{"compound": "Al5Ag3", "space_group": "No. 38", "method": "MACE-MPA-0 (machine-learned potential)", "formation energy [eV per atom]": -0.03}
{"compound": "CuFe3", "space_group": "No. 194", "method": "PBEsol+SOC", "density of states within about 0.2 eV of the Fermi level [states/eV per atom]": 1.263, "largest spin moment on one atom [μB]": 2.490, "largest orbital moment on one atom, in size [μB]": 0.064}
{"compound": "Ru5Ta", "space_group": "No. 65", "system": "on the lattice of TaNi5", "method": "HSE", "calculated band gap [eV]": 0.00}
{"compound": "ordered Sc0.25In0.25Al0.5N", "space_group": "No. 115", "system": "at 5 GPa", "method": "r²SCAN", "lowest optical phonon at the zone centre (negative if imaginary) [cm⁻¹]": 116.7, "mean lattice thermal conductivity at 300 K [W/(m K)]": 67.37, "lattice thermal conductivity across the c axis at 300 K [W/(m K)]": 88.42, "lattice thermal conductivity along the c axis at 300 K [W/(m K)]": 25.28, "mean lattice thermal conductivity at 300 K with a single isotope of each element [W/(m K)]": 67.63}
{"compound": "AgCa4", "space_group": "No. 87", "method": "GGA-PBEsol", "elastic constant C33 [GPa]": 47.81, "elastic constant C44 [GPa]": 12.10, "Poisson's ratio (Hill average)": 0.358, "longitudinal speed of sound in a polycrystal [km/s]": 3.489, "transverse speed of sound in a polycrystal [km/s]": 1.639, "elastic Debye temperature [K]": 169.8}
{"compound": "K2CdHgSb2", "space_group": "P-6m2", "method": "GGA-PBEsol", "bulk modulus [GPa]": 24}
{"compound": "TiAg4Te4", "space_group": "No. 121", "method": "GGA-PBEsol", "bulk modulus [GPa]": 48}
{"compound": "W5NbTa2", "space_group": "No. 25", "method": "MS-B86bl", "density of states within about 0.2 eV of the Fermi level [states/eV per atom]": 0.791}
{"compound": "MoMgN2", "space_group": "No. 194", "system": "+4.5% biaxial strain in the (10-10) plane, other dimensions held", "method": "r2SCAN+D3(BJ)", "lowest optical phonon at the zone centre (negative if imaginary) [cm⁻¹]": 97.96, "mean electronic relative permittivity": 11.55, "long-wavelength refractive index (mean over directions)": 3.399}
{"compound": "In3BN4", "space_group": "No. 215", "method": "SOGGA", "density of states within about 0.2 eV of the Fermi level [states/eV per atom]": 0.045, "shear modulus (Hill average) [GPa]": 78.81, "Young's modulus (Hill average) [GPa]": 205.7, "elastic constant C11 [GPa]": 246.2, "elastic constant C12 [GPa]": 140.8, "elastic constant C44 [GPa]": 103.2}
{"compound": "Na2GeN2", "space_group": "I4/mmm", "system": "+1.5% biaxial strain in the (100) plane", "method": "r²SCAN", "energy relative to the unstrained cell [meV/atom]": 2.795, "mean in-plane stress, positive in tension [GPa]": 1.778}
{"compound": "ordered BaSe0.75Te0.25", "space_group": "No. 47", "method": "r²SCAN", "formation energy [eV per atom]": -2.30}
{"compound": "ordered Mg0.5Hg0.5Se", "space_group": "No. 160", "method": "PET-OMat-S (machine-learned potential)", "formation energy [eV per atom]": -0.71}
{"compound": "AlZn2Ti3", "space_group": "No. 65", "method": "r2SCAN+D3(BJ)", "density of states within about 0.2 eV of the Fermi level [states/eV per atom]": 0.903}
{"compound": "orthorhombic NiGe", "space_group": "Pnma", "system": "+0.8% biaxial strain in the (010) plane", "method": "r²SCAN", "density of states within about 0.2 eV of the Fermi level [states/eV per atom]": 0.312, "energy relative to the unstrained cell [meV/atom]": 0.734, "mean in-plane stress, positive in tension [GPa]": 1.016}
{"compound": "Al3Cu2Y", "space_group": "No. 191", "method": "PET-OMAD-S (machine-learned potential)", "lowest optical phonon at the zone centre (negative if imaginary) [cm⁻¹]": 124.2}